ordered ThPSe0.5S0.5 in P2_1/m (at 4 GPa) was studied in r2SCAN meta-GGA, where its average volume per atom equals 22 Å³ per atom.
TiCoGeSi3 in C2 was studied in SevenNet-l3i5 (machine-learned potential), where its average volume per atom equals 14 Å³ per atom.
Within Tersoff (force field), GeSi2 in C2/m is found to have an average volume per atom of 21 Å³ per atom.
Within PET-MAD-S 1.6 (machine-learned potential), AgCu3Ni2Sn2 in Amm2 is found to have an average volume per atom of 14 Å³ per atom.
Within vdW-DF-cx, InBN2 in P-6m2 is found to have an average volume per atom of 15 Å³ per atom.
Within PET-OMat-S (machine-learned potential), TiNbAlC in P-3m1 (-1.2% uniaxial strain along [1-100]) is found to have an average volume per atom of 14 Å³ per atom.
NbGe2Sb in P3m1 was studied in r2SCAN+D3(BJ), where its average volume per atom equals 24 Å³ per atom.
TaWSe4 in Pmmn (+2% uniaxial strain along [001]) was studied in PBE+D3(BJ), where its average volume per atom equals 21 Å³ per atom.